Zr₂Se₃Te, neutral vacant zirconium site (Va_Zr) (next to 4 Se and 2 Te) in a sheet, 24-atom host supercell, chemical potentials taken from the elemental phases by hybrid DFT (HSE06) (remark: doubtful: it includes the strain energy of another functional's geometry) -> E_f 5.68 eV
Co6ZrSi4 in P-6m2, neutral Si vacancy (9-fold site), 33-atom cell, from the pure elements by hybrid DFT (HSE06) (remark: doubtful: it includes the strain energy of another functional's geometry) -> E_f 4.66 eV
InGaTe₃ in P1, No. 1, neutral gallium antisite on the indium site (Ga_In), 30-atom host supercell, chemical potentials taken from the elemental phases by DFT (r2SCAN) -> E_f 0.15 eV
Ru₆ZnSi₅ in C2/m, No. 12, neutral vacant silicon site (Va_Si) (site 2 of 3), 24-atom host supercell, chemical potentials taken from the elemental phases by r²SCAN+SOC (remark: doubtful: it includes the strain energy of another functional's geometry) -> E_f 2.77 eV
Ba₂YB₂O₆Cl in P2₁/m, No. 11, neutral vacant oxygen site (Va_O) (site 3 of 4), 48-atom host supercell, chemical potentials taken from the elemental phases by hybrid DFT (HSE06) (remark: doubtful: it includes the strain energy of another functional's geometry) -> E_f 6.52 eV
Co5NiAgCu in P2, neutral Ag vacancy, 32-atom cell, from the pure elements by DFT-PBEsol -> E_f 0.80 eV
Ca₂PtAu in Amm2, No. 38, neutral calcium antisite on the gold site (Ca_Au), 24-atom host supercell, chemical potentials taken from the elemental phases by DFT (LDA) (remark: doubtful: it includes the strain energy of another functional's geometry) -> E_f 1.54 eV
RbScCr2O8 in C2/m, neutral Li interstitial, 36-atom cell, from the pure elements by DFT (r2SCAN) (remark: doubtful) -> E_f -2.20 eV
Ga₅Al₃Se₄S₄ in P3m1, No. 156, neutral vacant sulfur site (Va_S) (site 2 of 4), 48-atom host supercell, chemical potentials taken from the elemental phases by MACE-MPA-0+D3(BJ) (machine-learned potential) -> E_f 3.01 eV
Ru₂IrCuAl₄ in P4/mmm, No. 123, neutral vacant iridium site (Va_Ir), 32-atom host supercell, chemical potentials taken from the elemental phases by hybrid DFT (HSE06) (remark: doubtful: it includes the strain energy of another functional's geometry) -> E_f 2.22 eV
HfNi₂ZnAl₄ in I4/mmm, No. 139, neutral vacant hafnium site (Va_Hf), 32-atom host supercell, chemical potentials taken from the elemental phases by SevenNet-0 (machine-learned potential) -> E_f 1.81 eV
HfCoAl in P31m, No. 157, neutral vacant cobalt site (Va_Co) (6-fold site), 27-atom host supercell, chemical potentials taken from the elemental phases by DFT-PBEsol -> E_f 0.97 eV
Pb₃CdSnS₅ in Cm, No. 8, neutral vacant lead site (Va_Pb) (site 2 of 3), 30-atom host supercell, chemical potentials taken from the elemental phases by DFT (r2SCAN) -> E_f 1.29 eV
Pt₂SSe₃ in P3m1, No. 156, neutral sulfur interstitial (Sᵢ), 24-atom host supercell, chemical potentials taken from the elemental phases by rev-vdW-DF2 -> E_f 1.74 eV
ZrPtSi2 in P21/m, neutral Si interstitial, 32-atom cell, from the pure elements by hybrid DFT (HSE06) (remark: doubtful: it includes the strain energy of another functional's geometry) -> E_f 3.76 eV
Ti₃Ga₂N in P4₁32, No. 213, neutral vacant titanium site (Va_Ti), 24-atom host supercell, chemical potentials taken from the elemental phases by PET-OMat-S (machine-learned potential) -> E_f 2.71 eV